- chalcopyrite copper aluminum sulfide: DD-PBE0 calculated E$_g$^dir 3.029 eV, median optical transition energy E$_{med}$ 7.689 eV [measured: band gap 3.49 eV (chalcopyrite)]
- brookite TiO2 [Pbca], +0.75% uniaxial strain along [100]: DFT (r2SCAN) calculated E$_g$^dir 2.668 eV [measured: unstrained TiO2 (brookite, Pbca): band gap 3.0 eV]
- ordered In$_{0.5}$Ga$_{0.5}$BAs$_2$ [#1]: PBE0 calculated E$_g$^dir 1.575 eV
- GaCd$_2$CuS$_4$ [#121], -1.5% uniaxial strain along [001]: hybrid DFT (HSE06) calculated E$_g$^dir 1.944 eV, hole conductivity effective mass (directional harmonic mean) 0.786 m₀, strain energy E$_s$ 0.702 meV/atom, uniaxial stress (tension positive) -0.647 GPa